When Cu2GaTlS4 (space group I-42m) is calculated with PBEsol, the formation energy from the elements is -0.43 eV atom⁻¹.

When tetragonal Cu3Al (space group P4/mmm, No. 123) is calculated with HSE06 (remark: doubtful: it includes the strain energy of another functional's geometry), the formation energy from the elements is -0.18 eV atom⁻¹. As measured, Cu3Al (phase not stated) has a formation enthalpy of -16.8 kcal/mol (298 K).

When monoclinic Pt3TeS3Se2 (space group Cm, No. 8) is calculated with rVV10, the formation energy from the elements is -0.38 eV atom⁻¹.

We ran PET-MAD-S 1.6 (machine-learned potential) on trigonal Sc3C2 (space group P-3m1, No. 164) (remark: doubtful: it relaxed to a cell whose proportions differ from the given one's by over 8%) and found that its formation energy from the elements is -0.63 eV atom⁻¹.

When Sr4BaS5 (space group I4/mmm) is calculated with SOGGA11, the formation energy from the elements is -1.90 eV atom⁻¹.

We ran PET-MAD-S 1.6 (machine-learned potential) on tetragonal Zr4Hf3TiGe4 (space group I-42m, No. 121) and found that its formation energy from the elements is -0.71 eV atom⁻¹.

When orthorhombic MgLaAgSiGe (space group C2221, No. 20) is calculated with HSE06, the formation energy from the elements is -0.54 eV atom⁻¹.

We ran PBEsol on AgNi2VS4 (space group P-42m) and found that its formation energy from the elements is -0.57 eV atom⁻¹.

When orthorhombic TiTa2C2 (space group Immm, No. 71) is calculated with HSE06, the formation energy from the elements is -0.79 eV atom⁻¹.

When tetragonal TaNi6Ga (space group P4/mmm, No. 123) is calculated with MACE-MPA-0 (machine-learned potential), the formation energy from the elements is -0.37 eV atom⁻¹.

We ran RPA@r2SCAN on rhombohedral CaYPS (space group R3m, No. 160) and found that its formation energy from the elements is -2.09 eV atom⁻¹.

When hexagonal LaCu2Zn3 (space group P6/mmm, No. 191) is calculated with SevenNet-l3i5 (machine-learned potential), the formation energy from the elements is -0.32 eV atom⁻¹.